Task: estimate the DFT-PBEsol result for the band of the O-H stretch of weakly hydrogen-bonded OH bonded to Si (the 3rd highest in wavenumber of 3 such; one mode per cell) at the reacting site after the step Hf-O-H* + HfCl4 → Hf-O-HfCl3* + HCl (earlier: HfCl4 binds at O-H and loses Cl as HCl, then H2O replaces the grafted group's Cl with OH, releasing HCl (three times)) on alpha-cristobalite SiO$_2$ (101) surface carrying 4.9 × 10¹⁴ single silanols/cm² (1.6 nm² cell) (remark: not checked against measurements; the product may have lower forms; rough, from few k-points).
Answer: infrared band strength per cell, summed over the two in-plane axes 290 km/mol